Simulation summary

Formula, Symmetry, Method, Calculated bandgap [eV]
Y2Cu2O5, Pbam, r2SCAN+U, 1.65
sodium tantalum oxide (NaTa3O6), #71, r2SCANh, 0.20
lithium ruthenium oxide (LiRuO3), #161, HSE06, 1.51
Na6Cd2O2(O2)3, R3m, HSE06, 1.57
Cr2VO5, P2/c, r2SCAN+U, 0.48
VSn4, Cmmm, r2SCAN, 0.00
FIrS, #148, r2SCAN+rVV10, 1.22
CN2Si, #31, HSE06, 2.73
bismuth indium niobium telluride (BiInNbTe5), #2, r2SCAN+rVV10, 0.00
calcium niobium oxide (Ca3NbO5), #14, r2SCAN, 0.93
yttrium mercury sulfide (Y2HgS4), #119, HSE06, 1.32
C2N2Se2, #19, HSE06, 3.41